First-principles data

r²SCAN+rVV10//rev-vdW-DF2 gives SiH$_4$(ads) → SiH$_3$(ads) + H(ads) on TaSi$_2$(10-12) (Si termination, I precoverage 6.5 nm⁻²) (1.53 nm² of surface per periodic cell) (remark: not checked against measurements; the surface itself rearranges; an adsorbed state may be short-lived; the layer rearranges into a higher form than its reference, and a lower one may exist; the search may have missed a lower arrangement of the layer) a ΔE of reaction with adsorbates at infinite separation of 0.80 eV. rev-vdW-DF2 on r²SCAN+rVV10 geometries gives the reaction Si-N + HBr → Si-Br + H-N of one molecule with one Si-N bond in amorphous Si4O5N2 (at one 1.75 Å bond picked for a low transition state, with the attacked Si bonded to 2 O and 2 N, and the leaving N to 3 Si at angles of 115° and 129° to the bond) (remark: the same calculation in r2SCAN+rVV10 missed its lab check on reaction energies; a learned potential made the glass; the attacked bond doesn't fully break) an energy change on reaction, starting from the free gas and the gas-free glass (negative when favoured) of -0.17 eV. RPBE//rev-vdW-DF2 predicts that the elementary step CH$_3$CH$_2$CH* + * → CH$_3$CH$_2$C* + H* on Ir(100) (remark: not checked against measurements) has a ΔE of reaction with adsorbates at infinite separation of -0.71 eV. r²SCAN+rVV10 gives the reaction Ta-N + HCl → Ta-Cl + H-N of one molecule with one Ta-N bond in amorphous Ta3N5 (at one 2 Å bond picked for a low transition state, with the attacked Ta bonded to 5 N, and the leaving N to 3 Ta at angles of 113° and 137° to the bond) (remark: this method missed its lab check on reaction energies; a learned potential made the glass; other bonds change too; the search is unsure in glasses with a metal; the molecule splits at another bond first; the attacked bond doesn't fully break) an energy change on reaction, starting from the free gas and the gas-free glass (negative when favoured) of -0.20 eV. RPBE//rev-vdW-DF2 gives the reaction NiCp2* → Ni(Cp)* + (Cp)* on Al-terminated Ni2Al3(10-11) (remark: this method puts whole depositions too far uphill) a ΔE of reaction with adsorbates at infinite separation of -2.71 eV. RPBE//r²SCAN+rVV10 gives the reaction Ga(CH3)2* + H* → GaCH3* + CH4(g) (elimination from an adsorbed fragment; the group's CH3 leaves with the other site's H) at the two atoms of one dimer (Ge-Ga(CH3)2 and Ge-H) on H/Ge(001)-(2×1), H-covered everywhere but the reaction site (cell cross-section 2.56 nm² parallel to the surface) (remark: not checked against measurements) an energy change of reaction, final state = separated products of 0.22 eV, a ΔE$_r$ to the adsorbed product state, prior to desorption of 0.33 eV and a product desorption energy of -0.10 eV. RPBE//rev-vdW-DF2 predicts that the reaction HI* → H* + I* on Ru(0001) precovered with 1.3 dmpd per nm² (1.59 nm² cell, dmpd: 2,4-dimethylpentadienyl) (remark: not checked against measurements; an adsorbed state may be short-lived) has a ΔE of reaction with adsorbates at infinite separation of -2.20 eV. RPBE//r²SCAN+rVV10 gives the reaction O-Zr(NEtMe)3* + N2H4 → O-Zr(NEtMe)2(NHNH2)* + HNEtMe (co-reactant's ligand exchange; following O-H* + Zr(NEtMe)4 → O-Zr(NEtMe)3* + HNEtMe; the grafted Zr is bonded to one O and one OH of the surface) on α-cristobalite SiO$_2$(101) surface with 4.9 single silanol groups/nm² (calculated in a cell of 1.63 square nanometers) (remark: not checked against measurements; other bonds change too) a final-state energy with the by-product desorbed, referenced to the isolated reactants of -1.37 eV and an energy change on going from infinitely separated reactants to surface-bound products, before any desorb of -0.40 eV.